Computed values

| Compound | Symmetry | Case | Functional | Remark | Formation enthalpy [eV] |
|---|---|---|---|---|---|
| orthorhombic HfO$_{8}$Ti$_{2}$V | Cmmm | neutral oxygen vacancy defect (next to 1 Hf, 1 Ti and 1 V), 24-atom cell, chemical potentials of the pure elements | DFT (LDA) | - | 5.52 |
| monoclinic GeSe$_{6}$Sn$_{2}$ | C2/m | neutral selenium vacancy defect (next to 1 Ge and 2 Sn), 27-atom cell, chemical potentials of the pure elements | PET-OMAD-S+D3(BJ) (machine-learned potential) | - | 0.98 |
| rhombohedral ordered CdS$_{0.5}$Se$_{0.5}$ | R3m | neutral sulfur self-interstitial, 28-atom cell, chemical potentials of the pure elements | DFT-PBEsol | - | 1.26 |
| layered rock-salt InNaO$_{2}$ | - | neutral sodium vacancy defect, biaxial ε$_{∥}$ = +2.4%, (0001) plane in the ordered lattice's basis, cell size 28 atoms, μ$_{i}$ at pure-element values | MACE-MPA-0 (machine-learned potential) | - | 3.09 |
| monoclinic ordered In$_{0.25}$Ga$_{0.25}$Al$_{0.5}$N | Pm | neutral nitrogen vacancy defect (site 3 of 4), 32-atom cell, chemical potentials of the pure elements | MS2 | doubtful: it includes the strain energy of another functional's geometry | 3.93 |
| cubic Si$_{2}$Sr | - | neutral strontium vacancy defect, in the strontium-rich limit, using a cell of 24 atoms | DFT (r2SCAN) | - | 2.80 |
| cubic CoScTe | P-43m | neutral cobalt on the scandium site (4-fold site), 24-atom cell, chemical potentials of the pure elements | DFT-PBEsol | - | 2.67 |
| In2Cu | Fm-3m | neutral In vacancy, 24-atom cell, Cu-rich | SevenNet-0 (machine-learned potential) | - | 0.99 |
| WMo | Cmme | neutral N interstitial, under -1.6% of biaxial strain in the (001) plane ({110} on the underlying cubic axes), 36-atom cell, W-rich | DFT-PBEsol | doubtful | 1.01 |
| Zn6SSe5 | P1 | neutral S-on-Zn antisite (site 3 of 6), 24-atom cell, from the pure elements | DFT-PBEsol | - | 3.35 |
| orthorhombic AgCa | Cmcm | neutral silver vacancy defect, in the calcium-rich limit, using a cell of 24 atoms | DFT (r2SCAN) | - | 0.18 |
| trigonal ordered GaTe$_{0.5}$Se$_{0.25}$S$_{0.25}$ | P3m1 | neutral gallium vacancy defect (site 4 of 4), 32-atom cell, chemical potentials of the pure elements | PBE+D3(BJ) | - | 1.84 |
| orthorhombic B$_{4}$C$_{2}$La | Amm2 | neutral carbon vacancy defect, 28-atom cell, chemical potentials of the pure elements | PET-MAD-S 1.6 (machine-learned potential) | - | 0.52 |
| tetragonal LiSb | P4/mmm | neutral interstitial hydrogen atom, in the lithium-rich limit, using a cell of 32 atoms | DFT (r2SCAN) | doubtful | 0.86 |
| tetragonal ordered PbZr$_{0.5}$Ti$_{0.5}$O$_{3}$ | P4mm | neutral lead vacancy defect, 30-atom cell, chemical potentials of the pure elements | PET-MAD-S 1.6+D3(BJ) (machine-learned potential) | - | 4.68 |
| Na6S2O8FCl | Fm-3m | neutral Cl-on-S antisite, 36-atom cell, from the pure elements | DFT-PBEsol | - | 9.48 |
| GaAl | Pm | neutral Ga vacancy (next to 5 Al and 7 Ga), 32-atom cell, Ga-rich | PET-OMat-S (machine-learned potential) | - | 0.24 |
| trigonal Co$_{2}$NiSi$_{6}$ | P-3m1 | neutral cobalt on the nickel site, 36-atom cell, chemical potentials of the pure elements | PET-OMat-S (machine-learned potential) | - | -0.19 |
| AsSbSe3 | Pnma | neutral Se interstitial, 40-atom cell, from the pure elements | DFT (LDA) | doubtful: it includes the strain energy of another functional's geometry | 0.03 |
| rock-salt AlAs | Fm-3m | neutral arsenic on the aluminum site, in the aluminum-rich limit, using a cell of 54 atoms | LAK | doubtful | 1.23 |
| trigonal Al$_{2}$Ga$_{3}$N$_{6}$Sc | P3m1 | neutral scandium on the aluminum site (site 2 of 2), 36-atom cell, chemical potentials of the pure elements | RPBE | doubtful: it includes the strain energy of another functional's geometry | -0.18 |
| orthorhombic PdS$_{2}$ | - | neutral sulfur on the palladium site, in the palladium-rich limit, using a cell of 24 atoms | DFT (LDA) | doubtful: it includes the strain energy of another functional's geometry | 2.29 |
| cubic Ta$_{7}$W | Im-3m | neutral tungsten vacancy defect, in the tantalum-rich limit, using a cell of 32 atoms | PET-OMAD-S (machine-learned potential) | - | 3.06 |
| cubic ordered Ga$_{0.75}$Al$_{0.25}$N | P-43m | neutral gallium vacancy defect, 32-atom cell, chemical potentials of the pure elements | PBE+D3(BJ) | doubtful: it includes the strain energy of another functional's geometry | 7.23 |
| trigonal Hg$_{6}$Se$_{5}$Te | P3m1 | neutral mercury vacancy defect (site 5 of 6), 36-atom cell, chemical potentials of the pure elements | DFT (r2SCAN) | - | 2.18 |
| monoclinic ordered Si$_{0.5}$Ge$_{0.5}$ | P2$_{1}$ | neutral germanium vacancy defect (site 1 of 8), in the germanium-rich limit, using a cell of 32 atoms | PET-OMat-S (machine-learned potential) | - | 2.70 |
| hexagonal BNaPt$_{3}$ | P6/mmm | neutral boron vacancy defect, 30-atom cell, chemical potentials of the pure elements | r2SCAN+D3(BJ)-ATM | - | 1.85 |
| rutile F$_{2}$Zn | - | neutral fluorine self-interstitial, in the fluorine-rich limit, using a cell of 24 atoms | DFT (r2SCAN) | - | 1.17 |
| orthorhombic Al$_{4}$PdZn | I222 | neutral palladium vacancy defect, (100) biaxial strain ε = -1.2%, 24-atom cell, relative to the pure elements | AM05 | doubtful: it includes the strain energy of another functional's geometry | 2.47 |
| SnGeO4 | Cmmm | neutral Sn vacancy, 24-atom cell, from the pure elements | r2SCAN+rVV10 | doubtful: it includes the strain energy of another functional's geometry | 12.31 |
| monoclinic ordered Al$_{0.75}$In$_{0.25}$P$_{0.25}$As$_{0.75}$ | Pm | neutral indium on the aluminum site (next to 4 As), 32-atom cell, chemical potentials of the pure elements | AM05 | doubtful: it includes the strain energy of another functional's geometry | 0.60 |
| trigonal ordered W$_{0.5}$Mo$_{0.5}$N | P3m1 | neutral molybdenum vacancy defect (site 1 of 2), (0001) biaxial strain ε = -2%, 32-atom cell, relative to the pure elements | MACE-MPA-0 (machine-learned potential) | - | 0.84 |